Simulation summary

When CO2 on clean TiN(100) (0.86 intact molecules per nm²) is calculated with vdW-DF2 (remark: the same calculation in r2SCAN+rVV10 missed its lab check), the adsorption energy (negative if bound) is -0.57 eV.